Calculated properties

r²SCAN predicts that interstitial O atom in the vicinity of the a-HfO2/a-Al2O3 interface (a-Al2O3 side, 1.7 Å from interface 1, nearest neighbors 2 Al and 1 Hf (q = +2), 3 Al (q = -2)) (remark: one site in one model; includes a wider rearrangement of the stack; its depth differs with its charge; the same calculation in HSE06 missed its lab check) has a trap energy ET − EV for the 0/-2 transition, with respect to the a-HfO2 valence band of 1.20 eV.

HSE06 predicts that interstitial O atom in the vicinity of the a-HfO2/a-In2O3 interface (1.7 Å into the amorphous HfO2 from interface 2, bonded to 2 In + 1 O at charge +2, bonded to 2 Hf + 1 In at charge -2) (remark: one site in one model; a metastable level; not converged with the cell's size; its depth differs with its charge; this method missed its lab check) has a trap energy ET − EV for the +1/0 transition, with respect to the a-HfO2 valence band of 1.50 eV and a trap depth below the conduction band of amorphous HfO2, +1/0 transition of 4.05 eV.

TASK gives an O vacancy with 2 N in place of 2 O beside it near the interface of amorphous HfO2 on amorphous SiO2 (0.3 Å into the amorphous HfO2 from interface 1) (remark: one site in one model; includes a wider rearrangement of the stack; the same calculation in HSE06 missed its lab check) a trap energy ET − EV for the 0/-2 transition, with respect to the a-HfO2 valence band of 4.06 eV.